YNiIn2 (Cmcm) / r²SCAN / shortest Ni–In distance: 2.65 Å / shortest Y–Ni distance: 2.93 Å
SrCrU2N5 (Immm) / r²SCAN / shortest Cr–N distance: 1.91 Å / shortest U–N distance: 2.23 Å / shortest Sr–N distance: 2.88 Å
Au3Ge2 (No. 2) / r²SCAN / shortest Au–Ge distance: 2.55 Å
Ca2Pd7In12 (No. 174) / r²SCAN / shortest Pd–In distance: 2.66 Å / shortest Ca–In distance: 3.37 Å / shortest Ca–Pd distance: 3.38 Å
SrY2Ga2 (No. 127) / r²SCAN / shortest Ga–Ga bond length: 2.69 Å / shortest Y–Ga distance: 3.15 Å / shortest Sr–Ga distance: 3.28 Å
Sc3Bi2Te (Fddd) / r²SCAN+rVV10 / shortest Sc–Bi distance: 2.96 Å / shortest Sc–Te distance: 2.98 Å
BaScCo4P4 (No. 123) / r²SCAN / shortest Co–P distance: 2.18 Å / shortest Sc–P distance: 2.90 Å / shortest Ba–P distance: 3.31 Å
CsLiUCl6 (No. 149) / r²SCAN+U / shortest Li–Cl distance: 2.61 Å / shortest U–Cl distance: 2.64 Å / shortest Cs–Cl distance: 3.49 Å